{"compound": "Zn3PI3", "space_group": "Pm", "system": "under uniaxial strain of -1.2% in the [100] direction", "method": "DFT (PBEsol)", "volume [Å³/atom]": 29}